Compound; Symmetry; Case; Functional; Remark; Result
simple cubic Bi; -; -; LDA; -; "Drude plasma energy ħω_p averaged over directions 11.53 eV; in-plane Drude plasma frequency 11.55 eV; bulk resistivity × MFP, directional mean 6.604 10⁻¹⁶ Ω m²"
ordered Mg0.5Hg0.5O; P3m1; -; PBEsol; without LO-TO splitting; ω_max(Γ) 581 cm-1
NaCl-type CeO; -; -; MACE-MPA-0 (machine-learned potential); -; "longitudinal acoustic velocity (polycrystalline average) 5.739 km/s; polycrystalline transverse sound velocity 2.880 km/s; Debye temperature from elastic wave velocities 385.8 K"
Nb2VN3; P-3m1; under 6 GPa; PW91; -; DOS near EF (about ±0.2 eV) 0.591 states/eV per atom